First-principles data

When the Nb-Ni compound NbNi2 (Fd-3m, No. 227) is calculated with HSE06 hybrid DFT, the lowest zone-centre optic mode frequency (negative when imaginary) is 51.83 1/cm. When K2PbSTe (P21/m, No. 11) (strained +3.6% in shear between [100] and [010]) is calculated with r2SCAN meta-GGA, the lowest zone-centre optic mode frequency (negative when imaginary) is 35.53 1/cm, the mean electronic dielectric constant ε_∞ is 5.003 and the orientationally averaged refractive index in the long-wavelength limit is 2.237. When the strontium silver lead sulfide SrAg2PbS4 (I222, No. 23) (at the lattice parameters of SrAg2GeS4) is calculated with PET-OMat-S (machine-learned potential), the lowest zone-centre optic mode frequency (negative when imaginary) is 44.28 1/cm. We ran r2SCAN meta-GGA on B2 CoGa (Pm-3m, No. 221) (+3% biaxial strain in (111), no Poisson relaxation) and found that its lowest zone-centre optic mode frequency (negative when imaginary) is 201.0 1/cm. We ran r2SCAN+D3(BJ) on the strontium aluminum arsenide Sr3Al2As4 (C2/c, No. 15) (external pressure of 1.5 GPa) and found that its lowest zone-centre optic mode frequency (negative when imaginary) is 61.40 1/cm, its mean electronic dielectric constant ε_∞ is 8.073 and its orientationally averaged refractive index in the long-wavelength limit is 2.841. We ran r2SCAN meta-GGA on niobium arsenide (NbAs) (I41md, No. 109) (+2% biaxial strain in (110), no Poisson relaxation) and found that its lowest zone-centre optic mode frequency (negative when imaginary) is 140.8 1/cm. When the Fe-Ni-Ga compound Fe5NiGa2 (I4/mmm, No. 139) (-3% biaxial strain parallel to (100)) is calculated with CHGNet 0.3.0 (machine-learned potential), the lowest zone-centre optic mode frequency (negative when imaginary) is -76.71 1/cm. We ran DFT-LDA on CuPt (P4/mmm) and found that its lowest zone-centre optic mode frequency (negative when imaginary) is 174.2 1/cm. We ran HSE06 hybrid DFT on K4Cu4SeS3 (Imm2, No. 44) (+2.4% biaxial strain in (010), no Poisson relaxation) and found that its lowest zone-centre optic mode frequency (negative when imaginary) is 54.40 1/cm. When the tungsten zirconium titanium nitride WZr4TiN6 (P4mm, No. 99) is calculated with PET-OMat-S (machine-learned potential), the lowest zone-centre optic mode frequency (negative when imaginary) is -39.52 1/cm. We ran PBEsol+D3 on SiSSe (Ima2, No. 46) (remark: doubtful: it relaxed to a cell whose proportions differ from the given one's by over 8%) and found that its lowest zone-centre optic mode frequency (negative when imaginary) is 71.57 1/cm. When the manganese nitride Mn6N (P-31m, No. 162) (+0.8% biaxial strain parallel to (0001)) is calculated with DFT (PBEsol), the lowest zone-centre optic mode frequency (negative when imaginary) is 186.7 1/cm.